Compound & Symmetry & Case & Functional & Remark & Surface formation energy [J/m²] \\
\hline
WB4 (10-10) & P63/mmc, no. 194 & slab thickness = 10.2 Å & HSE06 & doubtful: it includes the strain energy of another functional's geometry & 3.16 \\
CaRh2GeP (100) & I4mm, no. 107 & slab thickness = 4.0 Å & MS0 & doubtful: it includes the strain energy of another functional's geometry & 1.44 \\
Ti6SnSb2 (10-10) & P-62m, no. 189 & slab thickness = 18.6 Å & HSE06 & doubtful: it includes the strain energy of another functional's geometry & 1.70 \\
Pb2FeBiO6 (010) & C2/m, no. 12 & slab thickness = 8.5 Å & PBEsol & not the ground state & 0.82 \\